Computed values

crystal & case & method & calculated minimum direct energy gap [eV] & expt. \\
\hline
rhombohedral BaTiO₃ & uniaxial strain ∥ [0001]: -3% & GGA-PBEsol & 2.346 & unstrained BaTiO3 (tetragonal, P4mm): smallest direct gap 3.05 eV (single crystal, 298 K, from k^2 extrapolation, optical absorption edge) \\